DFT results

compound, symmetry, functional, result
YPd2Cd, Fm-3m, DFT-PBEsol, volume per atom 19 Å³/atom
YB2C2, P4/mbm, DFT (r2SCAN), "Fermi velocity (RMS average) 7.59 10⁵ m/s; ωp,mid/ωp,min 1.0"